formula & symmetry & system & functional & remark & result \\
\hline
amorphous Ga-Zn mixed oxide with a molar Ga-to-Zn ratio of 1:1 & - & O atom (neighbours Ga at 1.81 Å (which has 4 O), Zn at 1.91 Å (4 O), Zn at 1.93 Å (4 O); 3.2 Å from the defect) at an O vacancy holding one H (charge +1; as H on metal; the missing O was bonded to 2 Ga and 1 Zn; nearest metals Ga at 1.8 Å, Ga at 1.9 Å, Zn at 2.6 Å, Zn at 2.9 Å and Ga at 3.3 Å) & r2SCAN ΔSCF & not checked against measurements; a learned potential made the glass; without the cell's charged background, about 0.2 eV higher per unit of positive charge & O 1s BE shift vs. mean O BE of the defect-free film -0.34 eV \\
monoclinic HfO2 & P21/c & N on O's site next to interstitial Cu, charge 0, on the O site with 4 Hf at 2.14 to 2.25 Å & r2SCAN & such values missed their lab check & initial-state O 1s core-level shift ΔE$_{B}$ with respect to the perfect crystal for the atom at 3.3 Å from the defect centre -0.08 eV; initial-state O 1s core-level shift ΔE$_{B}$ with respect to the perfect crystal for the atom at 3.4 Å from the defect centre 0.04 eV; initial-state O 1s core-level shift ΔE$_{B}$ with respect to the perfect crystal for the atom at 3.5 Å from the defect centre 0.06 eV; initial-state O 1s core-level shift ΔE$_{B}$ with respect to the perfect crystal for the atom at 5.3 Å from the defect centre 0.15 eV \\
reaction Ir(EtCp)(chd)* → Ir(cyclo[CH2CHCHCHCHCH])(EtCp)* + H* on Ir(211) precovered with 1.6 (EtCp) per nm² & - & 1.82 nm² cell, chd: 1,3-cyclohexadiene & harmonic transition-state theory on r2SCAN+rVV10//rev-vdW-DF2 & the same calculation in rev-vdW-DF2 missed its lab check on clean surfaces' barriers; may be too fast, as any rise to the separated fragments isn't counted & log10 of the reactive uptake coefficient at 300 °C, excluding site blocking by the layer 0.0 \\
Ni substituting for Al at the coincidence interface of RuAl(110) with Si-terminated 3C-SiC(111) & - & areal solute density 1/1.64 nm⁻², commensurate 13:20 surface cells, θ = 16.1°, ε(SiC) = 0.8%, -1.3% & r2SCAN & not checked against measurements; an idealized interface, with no sites tried inside the SiC & solute segregation energy to the energetically preferred site from a substitutional site in bulk RuAl (negative if bound) -0.81 eV \\
Ta2AlC & P63/mmc & interstitial N, most stable site, N next to 3 Al and 2 Ta, N taken from N2 gas & r2SCAN+rVV10 on rescaled r2SCAN geometries & not checked against measurements & E$_{sol}$ (no ZPE) -1.74 eV; zero-point-corrected dissolution energy (zero-point term from r²SCAN) -1.71 eV \\
CuAu-I ordered InGaAs$_{2}$ & - & Si-Zn pair (Si$_\text{Ga}$–Zn$_\text{Ga}$), In and Ga in alternate (001) planes (the real alloy is mostly random), charge 0, Cs symmetry, local vibrational mode: the 3rd highest of 3 & r2SCAN & - & ²⁸Si→³⁰Si isotope shift of the harmonic frequency for the defect's Si atom -9.5 1/cm \\
interstitial O near the interface of amorphous HfO2 on amorphous InGa3Zn2O8 & - & 0.7 Å into the amorphous HfO2 from interface 1, bonded to 2 O at charge +2, bonded to 2 Hf + 2 Zn at charge -2, Fermi level at the VBM of amorphous InGa3Zn2O8, against O2 molecules & HSE06 & one site in one model; includes a wider rearrangement of the stack; not converged with the cell's size; not checked against measurements & formation energy (q = 0) 0.70 eV \\
single O vacancy in the near-interface region of an amorphous SiO$_{2}$/($\bar{2}$01)-oriented β-Ga$_{2}$O$_{3}$ structure & - & 6.1 Å into the β-Ga2O3 from interface 1, total charge 0, reaction: the O vacancy + H2 → 2 H on its cations & RPBE & one path at one site in one model; the H2 is bound to the site; the start is hardly a minimum; not checked against measurements & energy change from the isolated neutral site and gaseous H$_{2}$ to the initial state 2.24 eV \\
clean Ru(0001) & - & surface Ru atom (bonded to 9 Ru, and to Al of the adsorbate; level with the adsorbate-free surface's top heavy atom) beside intact adsorbed AlMeCl2, areal coverage of 0.99 per square nanometer & r2SCAN on r2SCAN+rVV10 geometries & at best metastable, as a reacted form is lower & Ru Bader charge (ground state) -0.55 e; QTAIM charge of Ru in the presence of the core hole, including the hole's charge -0.76 e \\
reaction SiH$_{3}$N(CH$_{3}$)$_{2}$* → SiH$_{2}$N(CH$_{3}$)$_{2}$* + H* on Si-terminated NbSi$_{2}$(10$\bar{1}$2) precovered with 3.9 CH$_{3}$O per nm² & - & slab cell with a surface area of 1.53 nm² & rev-vdW-DF2 & the layer rearranges into a higher form than its reference, and a lower one may exist & breaking Si-H bond distance at the TS 1.99 Å; magnitude of the imaginary frequency at the transition state in the rigid-slab approximation 239 1/cm; q$_{Bader}$(ads) at the TS -0.75 e; ZPE difference between transition state and initial state -0.05 eV \\
rutile MgF2 & P42/mnm & interstitial Ag & DD-RSH-CAM & the guest may have taken a host atom's site & nearest-neighbour distance d$_{NN}$ of Ag (neighbour: F), charge +3 1.83 Å; nearest-neighbour distance d$_{NN}$ of Ag (neighbour: F), charge +2 1.97 Å; nearest-neighbour distance d$_{NN}$ of Ag (neighbour: F), charge +1 2.14 Å; nearest-neighbour distance d$_{NN}$ of Ag (neighbour: F), charge -1 2.43 Å \\
polar o-Hf$_{0.75}$Zr$_{0.25}$O$_{2}$ with 3.12% of the cations replaced by Ti & - & fully relaxed, single Hf$_{23}$Zr$_{8}$TiO$_{64}$ SQS & LDA & - & mean static k value at fixed strain 22.8; clamped static relative permittivity along a (long axis) 20.4; strain-clamped static dielectric constant ε$_{bb}$ 25.4; polar-axis (c) static dielectric constant, strain-clamped 22.7 \\
Si nitride Si-N scission by H$_{3}$PO$_{4}$ (Si(NH$_{2}$)$_{3}$-NH$_{2}$ cluster, aqueous phase) & - & no added explicit waters, c(etchant) = 1 mol dm⁻³, via an associative pathway & LC-ωPBE-D3(BJ)/SMD//B3LYP-D4 & this method missed its lab check; ωB97M-V's Si-N barriers are far below those from measured etch rates & Gibbs free energy barrier at 25 °C (largest rise from the reactants or any preceding minimum) 40.2 kJ/mol; per-bond log10 TST rate (rate in s⁻¹) for 1 M etchant at T = 25 °C 5.7 \\
hydroxyl-terminated wurtzite ZnO(0001) with bridging OH at a surface density of 5.6 nm⁻² & - & surface O atom (bonded to Zn, and to Ga of the adsorbate; accepting an H bond from O; 0.6 Å above the adsorbate-free surface's top heavy atom) beside the adsorbed product of the step O-H* + Ga(NMe2)3 → O-Ga(NMe2)2* + HNMe2, areal coverage of 0.92 per square nanometer & r2SCAN+rVV10 & the slab has an unscreened polarization field; the product may have lower forms & oxygen–zinc bond length 1.89 Å; O–Ga bond length to the adsorbate 1.78 Å; H···A distance as acceptor A in O–H···A 1.89 Å \\
third transition state in the aqueous cleavage of the Hf-N bond of Hf(OH)3-NH2 (a cluster model of the oxidised surface of a nitride of Hf) by H2O2 (keeping its O-O bond) & - & 3 further explicit waters, etchant at 1 mol/L, a path on which the metal first binds the new group; at this point: 2 H transfers & ωB97M-V/SMD//B3LYP-D4 & - & Wiberg index of the scissile Hf–N bond to the leaving group 0.34; IAO charge on the central Hf atom 1.67 e; charge of the departing N atom in the intrinsic atomic orbital basis -0.79 e \\
Mg diffusion along the coincidence interface of Cu(111) with Ru(0001) & - & domain matching at 13:12 surface unit cells, 16.1° twist, Ru carrying strains of -2.7% and -2.7% & RPBE & the same calculation in r2SCAN missed its lab check; an idealized interface & E$_{m}$(Mg_Cu–V_Cu) along [$\bar{1}$01] 0.69 eV; E$_{m}$(Mg_Cu–V_Cu) along [1$\bar{2}$1] 0.69 eV \\
amorphous In-Ga mixed oxide with a molar In-to-Ga ratio of 1:2 & - & O atom (bonded to 1 In and 2 Ga at 1.83 to 2.12 Å) (the higher in coupling of 2 such), pristine structure from quench run 8 & r2SCAN with semicore states & such values missed their lab check; a learned potential made the glass & ¹⁷O C_Q 6.25 MHz \\
amorphous InGaZnO$_{4}$ cooled from the melt at 270 K/ps & - & Zn atom (with a share of the trapped electrons; neighbours O at 1.91, 1.94 and 2.07 Å; nearest metal In at 2.66 Å; 1.99 Å from the defect) at an O vacancy with one H 3.5 Å away (charge -1; as H on metal; the missing O was bonded to 1 In and 3 Zn; the metals nearest to the vacant site are In at 1.6 Å, In at 1.8 Å, Zn at 2.0 Å, Zn at 3.6 Å and In at 3.9 Å) & LAK ΔSCF on r2SCAN geometries & not checked against measurements; a learned potential made the glass; metals trap two of the electrons, and in HSE06 such forms are almost never as stable as charge +1; includes a lasting rearrangement of the glass; without the cell's charged background, about 0.2 eV higher per unit of positive charge & Zn 2p BE shift vs. mean Zn BE of the defect-free film 0.51 eV \\
Hf & #194 & vacancy-mediated migration of Sb, substituting for Hf, as a complex with a vacant Hf site & r2SCAN & not checked against measurements & in-plane migration barrier, (001) plane 1.04 eV; upper bound on the barrier to 3D long-range migration, E$_{m}$ 1.30 eV; maximum saddle-point energy of the dopant-moving jumps, with the lowest dopant–vacancy pair as zero 0.95 eV; solute–vacancy binding energy (positive = attractive) 0.31 eV \\
gas-phase protolysis Rh(MeCp)(chd) + PH$_{3}$ → Rh(PH$_{2}$)(chd) + MeCpH & - & MeCpH: 1-methylcyclopentadiene, chd: 1,3-cyclohexadiene & PW6B95-D3(BJ)//ωB97X-D3(BJ) & the same calculation in ωB97M-V missed its lab check on transition metals' reaction enthalpies & enthalpy of reaction at 298 K 170.3 kJ/mol \\
HfZrO$_{4}$ & #2 & substitutional Mn impurity at the Hf site (Mn$_\text{Hf}$), alloy with ordered site occupancies & DD-RSH-CAM & less sure for a partly filled d or f shell; this method missed its lab check & ε(0/+) − E$_{v}$ 1.43 eV; E$_{c}$ − ε(0/+) 5.10 eV; ε(-/0) − E$_{v}$ 1.77 eV; E$_{c}$ − ε(-/0) 4.76 eV; ε(2-/-) − E$_{v}$ 2.98 eV; E$_{c}$ − ε(2-/-) 3.54 eV \\
amorphous In-Ga oxide (In:Ga = 2:1) & - & O atom (bonded to 3 In; 3.09 Å from the defect) at an O vacancy (charge +2; the missing O was bonded to 1 In and 2 Ga; nearest metals Ga at 2.6 Å, In at 2.7 Å, In at 2.9 Å, Ga at 2.9 Å and Ga at 3.5 Å) & HSE06 on r2SCAN geometries & such values missed their lab check; a learned potential made the glass; includes a lasting rearrangement of the glass & ¹⁷O C_Q 5.32 MHz \\
gaseous FeI2(CO) & - & name: carbonyldiiodoiron & binary-encounter-Bethe (BEB) theory on G0W0 levels//ωB97X-D3(BJ) & not checked against measurements & total electron-impact ionization cross section at the peak 17.0 Å²; electron energy at which the ionization cross section peaks 64 eV \\
β-phase PbF$_{2}$(111) & - & reaction Pb* + 2 F* + C2H6(g) → Pb vacancy + PbF(C2H5)(g) + HF(g) at a top Pb atom (originally bonded to 7 F), 1.35 nm² slab cell & ωB97M-V//r2SCAN+rVV10 & r2SCAN+rVV10 missed its lab check on which materials etch; may include a rearrangement of the surface; the vacancy's form may be peculiar to r2SCAN+rVV10 & ΔE$_{rxn}$ per atom removed (overall reaction) 4.45 eV \\